Simulation summary

ordered Cd0.75Hg0.25Se (space group P-43m, #215) was studied in OFR2, where its alloy formation enthalpy from the F-43m parent compounds CdSe and HgSe equals 3.485 meV per atom.
Within PET-MAD-S 1.6 (machine-learned potential), ordered Cd0.25Hg0.75Se (space group P-43m, #215) is found to have an alloy formation enthalpy from the F-43m parent compounds CdSe and HgSe of 1.612 meV per atom.